Computed values

With HSE06, we obtain for cubic CsClO<sub>4</sub> (space group F-43m) a theoretical direct band gap of 7.23 eV.

With r²SCAN+U, we obtain for tetragonal ZnFeI<sub>2</sub>F<sub>2</sub> (space group I4<sub>1</sub>22) a theoretical direct band gap of 2.86 eV.